First-principles data

With PBEsol, we obtain for a (100) surface slab of TaLaGe (about 8 Å thick, orientation given in the ordered crystal's axes, with yttrium in place of the outermost lanthanum) a work function of 3.80 eV.
With HSE12, we obtain for a (10-11) slab of corundum-type vanadium trioxide (No. 167) (film thickness 6.0 Å) (remark: doubtful: this k-mesh is coarse for a metal) an ionization energy of 5.72 eV.
With HSE06, we obtain for the (010) surface of Pb2Sn2SeTe3 (C2/m) (4.4 Å film) a computed band gap of 1.42 eV.
With vdW-DF3-opt1, we obtain for a (010) surface slab of Al2GaN3 (slab thickness ca. 14 Å, Miller indices {110} referred to the underlying cubic lattice) an electron affinity of 3.59 eV.
With PBEsol, we obtain for hexagonal AuMn4C2As (No. 187) a net moment of 1.01 μB/atom.
Calculations on rhombohedral AlRu4Ta2Ti (No. 166) with WC yield a computed band gap of 0.00 eV.
With HSE06, we obtain for the point defect N_{O} in tetragonal AlSr3O4H (No. 140) (sublattice concentration 1/16) (remark: doubtful) a computed widest gap near the Fermi level of 2.804 eV.
With HSE06, we obtain for the (100) surface of V8N (P42/mnm) (4.3 Å film) a density of states within about 0.2 eV of the Fermi level of 0.843 states/eV per atom.